DFT results

Within ωB97X-D3(BJ), the gas-phase protonolysis TS for TaH2Cl3 + H2 → TaH3Cl2 + HCl (reaction path with spin multiplicity 1) is found to have a H-Cl distance (forming bond) of 1.32 Å and a H-Cl Mayer bond order (forming bond) of 0.85. Within ωB97X-D3(BJ), the prereaction complex for gas-phase formation of Ti(CH3O)2Cl2 and HCl from Ti(CH3O)Cl3 and CH3OH by protonolysis (singlet state) is found to have a H-Cl distance (bond that the reaction forms) of 2.55 Å and a H-Cl Mayer bond order (bond that the reaction forms) of 0.03. the reactant complex of the gas-phase protolysis Nb(CH3)3Cl2 + CH3OH → Nb(CH3O)(CH3)3Cl + HCl (singlet) was studied in ωB97X-D3(BJ), where its H-Cl distance (bond that the reaction forms) equals 2.36 Å and its H-Cl Mayer bond order (bond that the reaction forms) equals 0.05. the precursor complex for gas-phase protolysis, MoOCl3 + HN(CH3)2 → MoO(N(CH3)2)Cl2 + HCl (in the doublet electronic state) was studied in ωB97X-D3(BJ), where its H-Cl distance (bond that the reaction forms) equals 2.59 Å and its H-Cl Mayer bond order (bond that the reaction forms) equals 0.00. the pre-reaction complex in the gas-phase reaction of WCl5 with Si(NH2)(OSiH3)3 to give W(NHSi(OSiH3)3)Cl4 and HCl (doublet; second reactant: a molecular model of an amino group on oxide; surface modeled: silicon oxynitride) was studied in ωB97X-D3(BJ), where its H-Cl distance (bond that the reaction forms) equals 2.67 Å and its H-Cl Mayer bond order (bond that the reaction forms) equals 0.00. Within ωB97X-D3(BJ), the prereaction complex for gas-phase formation of WO2(PH2)Cl and HCl from WO2Cl2 and PH3 by protonolysis (singlet state) is found to have a H-Cl distance (bond that the reaction forms) of 3.21 Å and a H-Cl Mayer bond order (bond that the reaction forms) of 0.00. Within ωB97X-D3(BJ), the transition state of the gas-phase protolysis Mo((CH3)3CN)2Cl2 + HI → Mo((CH3)3CN)2ClI + HCl (reaction path with spin multiplicity 1) is found to have a H-Cl distance (forming bond) of 1.66 Å and a H-Cl Mayer bond order (forming bond) of 0.32. Within ωB97X-D3(BJ), the prereaction complex for gas-phase formation of YCl2I and HCl from YCl3 and HI by protonolysis (singlet state) is found to have a H-Cl distance (bond that the reaction forms) of 3.11 Å and a H-Cl Mayer bond order (bond that the reaction forms) of 0.00. the gas-phase protonolysis TS for Sn(NH2)Cl3 + NH3 → Sn(NH2)2Cl2 + HCl (reaction path with spin multiplicity 1) was studied in ωB97X-D3(BJ), where its H-Cl distance (forming bond) equals 1.45 Å and its H-Cl Mayer bond order (forming bond) equals 0.68. Within ωB97X-D3(BJ), the prereaction complex for gas-phase formation of GeCl2(OH)2 and HCl from GeCl3OH and H2O by protonolysis (singlet state) is found to have a H-Cl distance (bond that the reaction forms) of 3.02 Å and a H-Cl Mayer bond order (bond that the reaction forms) of 0.00. the prereaction complex for gas-phase formation of NiI2 and HCl from NiClI and HI by protonolysis (triplet spin state) was studied in ωB97X-D3(BJ), where its H-Cl distance (bond that the reaction forms) equals 3.26 Å and its H-Cl Mayer bond order (bond that the reaction forms) equals 0.00.